{"formula": "amorphous InGaZnO_x (In/Ga/Zn molar ratio 1/3/2)", "case": "Ga atom (bonded to 4 O at 1.82 to 1.92 Å), quenched, defect-free, sample ID 1", "xc": "r²SCAN with semicore states", "remark": "such values missed their lab check; a learned potential made the glass", "⁷¹Ga quadrupolar coupling constant C_Q [MHz]": -16.7}